{"compound": "hafnium trialuminide", "space_group": "Pm-3m", "system": "at 12 GPa", "method": "DFT-HSE06", "volume [Å³ per atom]": 15}
{"compound": "BeCdGeS2O2", "space_group": "C2", "method": "MACE-MPA-0+D3(BJ) (machine-learned potential)", "volume [Å³ per atom]": 16}
{"compound": "CuLaGe2", "space_group": "R-3m", "method": "DFT-HSE06", "volume [Å³ per atom]": 20}
{"compound": "HgCd2BeSe4", "space_group": "Pmm2", "method": "DFT-r2SCAN", "volume [Å³ per atom]": 26}
{"compound": "PtLa2", "space_group": "I4/mcm", "method": "r2SCAN+rVV10", "volume [Å³ per atom]": 29}
{"compound": "ZnHgCdMgTe4", "space_group": "Pm", "method": "MACE-MPA-0 (machine-learned potential)", "volume [Å³ per atom]": 35}
{"compound": "BaIn2Te2Se2", "space_group": "C2", "method": "MACE-MPA-0 (machine-learned potential)", "volume [Å³ per atom]": 36}
{"compound": "MgGeBi2", "space_group": "I-42d", "method": "PET-OMat-S (machine-learned potential)", "volume [Å³ per atom]": 36}